Calculated properties

Mo2Ni (I4/mcm, tetragonal)
functional: BEEF-vdW
remark: without LO-TO splitting
highest-frequency Γ mode without LO–TO splitting: 327 cm^-1

ZnAlAsSe (R3m, rhombohedral), -1.5% (0001) biaxial strain, out-of-plane dimension fixed
functional: evGW0@PBEsol
calculated minimum direct band gap: 2.648 eV

BaSr2Ca3 (P4/mmm, tetragonal)
functional: AM05
DOS near EF (about ±0.4 eV): 1.495 states/eV per atom

Sn3Ge2 (Imm2, orthorhombic), at 2 GPa
functional: r²SCAN
average volume per atom: 29.1 Å3/atom

KInS2 (R3m, rhombohedral)
functional: GGA-PBEsol
VRH shear modulus G: 25.28 GPa
aggregate Young's modulus Y (VRH): 64.51 GPa
elastic stiffness c11: 86.42 GPa
elastic stiffness c12: 37.90 GPa
elastic stiffness c13: 23.39 GPa

Sr2RuGaO6 (Fm-3m)
functional: r²SCAN
remark: not the ground state
min. optical phonon freq. at Γ (imag. as negative): -113.6 cm^-1

SrO (P6_3/mmc, hexagonal), lattice fixed to that of BaO
functional: DFT-LDA
min. optical phonon freq. at Γ (imag. as negative): -43.80 cm^-1

YLu3Sb2Se2 (Cm, monoclinic)
functional: GGA-PBEsol
min. optical phonon freq. at Γ (imag. as negative): 63.53 cm^-1

V6PtAl (Pm-3, cubic)
functional: HSE12s
DOS near EF (about ±0.2 eV): 0.635 states/eV per atom

Al2B3N5 (Imm2)
functional: r²SCAN
d_max from N to its first coordination shell: 1.666 Å

BaScAu2 (P4/mmm, tetragonal)
functional: MS-B86bl
DOS near EF (about ±0.2 eV): 0.839 states/eV per atom
mean carrier speed at the Fermi energy: 4.216 10⁵ m/s

Mg2Cd3SSe4 (Imm2)
functional: r²SCAN
ε(0): 8.3

Sc6Sb2PS3 (C2/m, monoclinic)
functional: SCAN
DOS near EF (about ±0.4 eV): 0.409 states/eV per atom

SrMn2Cl6 (P-31m, trigonal)
functional: GGA-PBEsol
min. optical phonon freq. at Γ (imag. as negative): 56.91 cm^-1

VPd2Al (Fm-3m, cubic)
functional: r²SCAN+SOC
remark: not the ground state
DOS near EF (about ±0.2 eV): 0.761 states/eV per atom
largest atomic spin magnetic moment: 2.019 μ_B
magnitude of the largest atomic orbital magnetic moment: 0.006 μ_B

Ca4Mg2BiAsSb2 (Pm, monoclinic)
functional: HSE
average volume per atom: 29.0 Å3/atom

RbKLi2Se2 (P4mm, tetragonal), (110) in-plane biaxial strain of -3%
functional: GGA-PBEsol
min. optical phonon freq. at Γ (imag. as negative): 76.51 cm^-1
mean electronic dielectric constant ε∞: 4.212
direction-averaged n(0): 2.052

TaPd2Zn (P4/mmm, tetragonal)
functional: HSE
average volume per atom: 15.1 Å3/atom

fcc Pt, [111] axis strained by +3%, remaining dimensions unchanged
functional: SCAN+rVV10
calculated band gap Eg: 0.00 eV
experiment: unstrained Pt (Fm-3m): band gap = 0 eV (a metal, no gap)

Hf3RuZn2 (P4/mmm, tetragonal)
functional: GGA-PBEsol
basal-plane ρλ: 40.45 10⁻¹⁶ Ω m²
ρλ figure of merit for c-axis transport: 30.31 10⁻¹⁶ Ω m²
ν_VRH: 0.310
vL (polycrystal): 4.350 km/s
polycrystalline transverse sound velocity: 2.283 km/s
θD from the mean sound velocity: 295.5 K

Rh2AlB2 (I4/mmm)
functional: MACE-MPA-0 (machine-learned potential)
average volume per atom: 11.0 Å3/atom

Co2PdNi2 (C2/m, monoclinic)
functional: GGA-PBEsol
min. optical phonon freq. at Γ (imag. as negative): 174.8 cm^-1

famatinite-type Cu3AsSe4, [110]–[001] shear strain: +1.5%
functional: PET-MAD-S 1.6 (machine-learned potential)
ΔE vs. the undeformed cell: 0.645 meV per atom
shear stress component: 0.584 GPa

HfTa3P2 (I4mm)
functional: TM
remark: doubtful: it includes the strain energy of another functional's geometry
ΔHf: -0.72 eV/atom